First-principles data

At the r2SCAN+rVV10 level, a neutral mercury vacancy defect in CuHg₂GaTe₄ (space group I4̄2m) (at the Hg-rich extreme) shows a unrelaxed formation energy of 1.30 eV and a change of net moment of 0.0 μB.
According to r2SCAN+rVV10, C4H3Cl4O4Rb (space group P-1) has a layer thickness between outermost nuclei of 9.45 Å, a layer spacing in the crystal of 10.93 Å and a shortest contact between layers of 2.85 Å.
At the r2SCAN+rVV10 with HSE06 band edges level, a nitrogen-for-phosphorus substitution in SrIn₂P₂ (space group P6₃/mmc) (Δμ at the growth limit of lowest defect ΔHf) shows a formation energy with Fermi level in mid gap of 1.48 eV.
At the HSE06 level, an oxygen vacancy defect adjacent to a fluorine-for-oxygen substitution in wurtzite zinc oxide (space group P6₃mc) (remark: shallow levels aren't counted) shows a highest stable charge of 3 e and a lowest stable charge of 1 e.
According to r2SCAN+rVV10, P₂TeS₈ (space group C2/m) has an exfoliation energy of 9.2 meV/Å², an exfoliation energy of 45 meV/atom, an exfoliation energy from a better stacking of 11.9 meV/Å² and a layer ionisation energy of 6.02 eV.
At the HSE06 level, BaAg₂SnTeSe₃(1̄11) (space group P1) (outermost layer TeSe, subsurface BaAg, from the bulk band edges) shows an electron affinity of 3.96 eV.
According to r2SCAN+rVV10, Mg₃HgSe₄(210) (space group P4̄3m) (outermost layer a half layer of Mg, subsurface Se, Mg (out of MgHg) and Se and, on the other side, outermost layer Hg (out of MgHg), subsurface Se, a half layer of Mg and Se) has a mean surface energy of 0.61 J/m², a filled surface states above valence top of 0.32 eV and a mean tensile surface stress averaged over directions of -0.1 N/m.
According to r2SCAN+U, FePtSbO₆(0001) (space group P3̄1c) (outermost layer a half layer of Fe, subsurface 3 O) has an outer atoms move out from slab middle (Fe) of -1.51 Å.
At the r2SCAN level, Nb₂V₃Cr(0001) (space group R3̄m) (outermost layer Nb, subsurface Cr and, on the other side, outermost layer 3 V, subsurface Nb) shows a mean surface energy of 3.07 J/m² and a mean tensile surface stress averaged over directions of 1.8 N/m.
At the r2SCAN level, TbCo₄B(0001) (space group P6/mmm) (outermost layer 3 Co, subsurface TbB₂ and, on the other side, outermost layer TbCo₂, subsurface 3 Co) shows a mean surface energy of 2.17 J/m² and a mean tensile surface stress averaged over directions of 0.6 N/m.
At the r2SCAN level, Y₂PdCuAl₄(100) (space group Amm2) (outermost layer a half layer of Al, subsurface Al and YPd) shows a work function of 4.09 eV.
According to HSE06, hydrogen in an interstitial position adjacent to a phosphorus-for-silicon substitution in α-quartz silica (space group P3₂21) has a binding energy (positive if they attract) (P_Si(+1) + H_i(-1) → P_Si–H_i(0)) of 2.14 eV.
At the r2SCAN+U level, a random solid solution of (V₀.₇₅Ga₀.₂₅)₂O₃ (space group C2/c) shows a mixing energy of 15.2 meV/atom, an interaction parameter of 0.203 eV per shared site, a net spin moment of 0.00 μB/atom, a density of 5.26 g/cm³ and a volume above Vegard's law of 0.4 %.
According to r2SCAN, a dilute oxygen-for-carbon substitution in Mo₂Ga₂C (space group P6₃/mmc) (remark: with a chemical potential of -0.13 eV for the replaced atom) has a heat of solution from its element of -0.18 eV.
According to HSE06, a random solid solution of AlGaP (Al fraction 0.246) (space group F4̄3m) has a computed band gap of 2.28 eV.
According to r2SCAN, Sᵢ diffusion in zinc-blende boron arsenide (neutral charge state) (remark: this method missed its lab check) has a migration barrier (in all three dimensions) of 1.01 eV.
At the r2SCAN+rVV10 level, a self-trapped electron polaron in YPSe₃S (space group P1̄) (remark: no self-trapped carrier was found) shows a trapping energy of 0.00 eV.
At the r2SCAN level, the (111) surface of C15 LaRu2 (space group Fd-3m) (ending in Ru over La and, on the other side, ending in La over 3 Ru) shows a mean surface energy of 1.35 J/m² and a mean tensile surface stress averaged over directions of 3.3 N/m.
At the r2SCAN+rVV10 with HSE06 band edges level, a europium-for-magnesium substitution in MgGa₂Se₂S₂ (space group R3̄m) shows a unpaired electrons (charge +1) of 6 and a unpaired electrons (charge 0) of 7.
According to r2SCAN+rVV10, the (001) surface of C5H5CoN5O3 (space group P-1) (ending in H over HO) has a surface energy of 0.24 J/m².
At the r2SCAN with HSE06 band edges level, molybdenum on the strontium site in Sr₃MoO₆ (space group P2₁/c) (2a (0, 0, 0)) (remark: further charges may be stable) shows a transition level above valence band (+5/+4) of 1.19 eV, a transition level below conduction band (+5/+4) of 2.51 eV, a transition level above valence band (+4/+3) of 2.95 eV and a transition level below conduction band (+4/+3) of 0.74 eV.
At the r2SCAN+U level, the (10-14) surface of SrMn(SeO4)2 (space group R-3) (ending in O over O and O) shows a surface energy of 0.24 J/m².
According to r2SCAN with HSE06 band edges, interstitial arsenic in monazite-type bismuth arsenate (Δμ at the growth limit of lowest defect ΔHf) has a formation energy with Fermi level at valence band top (charge -1) of 7.14 eV.
At the r2SCAN with HSE06 band edges level, a niobium vacancy defect in CNAS (Ca₃Al₃NbSi₂O₁₄) shows a transition level above valence band (-4/-5) of 3.82 eV and a transition level below conduction band (-4/-5) of 1.78 eV.